DFT results

rev-vdW-DF2 run on Mo(CO) adsorbed on Mo(110) precovered with 11.6 C per nm², 1.12 nm² cell (remark: the surface itself rearranges; the layer rearranges into a lower form than its reference; the layer has a lower arrangement that the search missed; the search may have missed a lower arrangement of the layer; may include a further rebuilding of the surface) finished: net atoms-in-molecules (AIM) charge of the adsorbate = 0.15 e, work function change upon adsorption, ΔΦ = 0.24 eV, largest harmonic frequency of the adsorbed species = 1572 cm-1
HSE06 on r2SCAN geometries run on amorphous 2:1:1 indium-gallium-zinc oxide, Zn atom (bonded to 4 O; 3.20 Å from the defect) at an O vacancy holding one H (charge -1; as H on metal; the missing O was bonded to 2 In and 1 Ga; nearest metals In at 2.0 Å, In at 2.1 Å, Ga at 2.1 Å, Zn at 2.7 Å and Zn at 3.2 Å) (remark: such values missed their lab check; a learned potential made the glass; it may ionize in a larger cell; metals trap two of the electrons, and in HSE06 such forms are almost never as stable as charge +1) finished: C_Q (e²qQ/h) of ⁶⁷Zn = 34.6 MHz
HSE06 run on V_Ga near the SiO₂/(1-100)-oriented GaN interface, 1.5 Å deep in GaN, measured from interface 2, 4-fold coordinated by N (remark: one site in one model; the defect moves or rebonds away from this site; this method missed its lab check) finished: E(+1/0) − EV, with EV of amorphous SiO₂ = 2.17 eV, energy from the +1/0 transition level up to the amorphous SiO₂ CBM = 5.31 eV
HSE06 run on monoclinic HfO₂ in P2₁/c, No. 14, carbon–vacancy defect pair (CO–VO), O sites: CN = 3 to Hf, d_avg = 2.08 Å, and CN = 3 to Hf, d_avg = 2.08 Å, M = 1 μB (q = +3), 0 μB (q = +2), metastable at q = +2 (remark: it has rearranged away from the named sites; one charge is never the lowest (negative U); such energies were too low in their lab check) finished: vertical emission energy for radiative capture of an electron by the defect in charge state +3 = 1.76 eV, vertical optical ionization energy, electron to the conduction band, initial charge state +2 = 4.14 eV
optB88-vdW//rev-vdW-DF2 run on HCOO adsorbed on Ir(111) precovered with 1.9 hfac per nm², 1.61 nm² cell, hfac: hexafluoroacetylacetonate (remark: the same calculation in rev-vdW-DF2 missed its lab check on clean surfaces) finished: energy of formation from H₂O(g), CH₄(g) and H₂(g) = 0.91 eV
RPBE run on Si dangling bond back-bonded to two O atoms and one Si atom near the SiO₂/Si₀.₇₅Ge₀.₂₅(110) interface (Si₀.₇₅Ge₀.₂₅ strained to Si), 1.4 Å into the amorphous SiO2 from interface 1, total charge 0, reaction: Si-H + HCl → Si-Cl + H2 (remark: one path at one site in one model; not checked against measurements) finished: Ea,fwd = 1.26 eV
r2SCAN on HSE06 geometries run on α-GaN, ruthenium interstitial (Ruᵢ), charge +1, spin 1/2, about Cs symmetry, nucleus: Ga with 4 N at 1.93 to 1.95 Å, 3.93 Å from the atom with the most spin (remark: this charge is never the stable one) finished: ⁶⁹Ga quadrupole coupling constant = -5.56 MHz, ∫(ρ↑ − ρ↓) dV over the atom's Voronoi cell = 0.011 electrons
HSE06 run on 4H-SiC, arsenic–chlorine defect pair (AsSi–ClC), 4H polytype, charge +1, spin 1/2, on the hexagonal site of C and the hexagonal site of Si, about Cs symmetry, nucleus: As with 3 C at 1.91 Å and 3 Si at 2.51 Å, part of the defect, 4.23 Å from the atom with the most spin (remark: rough, as it's sensitive to the k-mesh; the isotropic part lacks core polarization; in a test radical the isotropic part was over 25% off the all-electron value) finished: smallest-magnitude principal value of the ⁷⁵As hyperfine tensor = 8.05 MHz, ⁷⁵As A-tensor principal value (second largest in magnitude) = 8.10 MHz, ⁷⁵As hyperfine principal component Azz (largest in magnitude) = 8.43 MHz